Simulation summary

The reaction Cl* + H* → HCl(g) (recombinative desorption) at an adatom and the nearest rest atom (Si-Cl and Ge-H) on Si(111)-2×2 with adatoms, otherwise clean (1.54 nm² slab cell) was studied in r2SCAN+rVV10, where its ZPE contribution to the activation energy equals -0.11 eV and its ΔZPE of reaction (to separated products) equals -0.08 eV. The etch step (*Si)(*SiH)2SiH + HF(g) → (*Si)(*SiH)SiHF + *SiH2 (HF breaking the Si-Si chain bond) on Si(110) with a single hydrogen atom chemisorbed on each first-layer silicon atom (periodic slab with a lateral area of 1.25 nm²) was studied in r2SCAN+rVV10, where its ZPE correction to the activation energy from the adsorbed state equals -0.12 eV, its ΔZPE (separated reactants → TS) equals -0.08 eV, its ΔZPE_ads (before reaction) equals 0.04 eV and its ΔZPE of reaction, from isolated reactants to product equals 0.04 eV.